DFT results

Formula & Symmetry & Case & Functional & Electronic DOS in a window of about ±0.4 eV centered on the Fermi energy [states/eV per atom] \\
\hline
purple plague (Al₂Au) & Fm3̄m, no. 225 & point defect Sn_Au, 7.69% Sn doping & r2SCAN+D3(BJ)-ATM & 0.246 \\
MnFeSi2 & Fm-3m & Ni substituting for Mn, 1 in 8 & optB86b-vdW & 0.647 \\
AlCV₂ MAX phase & P6₃/mmc, no. 194 & point defect Cu_Al, 25% Cu doping & r2SCAN & 0.559 \\
Nb15In & Pm-3m & - & optB88-vdW & 1.112 \\